{"compound": "amorphous Ga2O3", "system": "Ga atom (bonded to 4 O; 3.51 Å from the defect) at an O vacancy (charge +2; the missing O was bonded to 4 Ga; nearest metals Ga at 2.0 Å, Ga at 2.1 Å, Ga at 2.5 Å, Ga at 2.7 Å and Ga at 3.1 Å)", "method": "r2SCAN meta-GGA", "remark": "not checked against measurements; a learned potential made the glass; without the cell's charged background, about 0.2 eV higher per unit of positive charge; with the core hole its sign may differ", "initial-state ΔBE(Ga 1s) vs. the Ga mean in the defect-free film [eV]": 0.17, "Ga 1s BE shift (initial state only, same atom, defective minus pristine) [eV]": 0.24}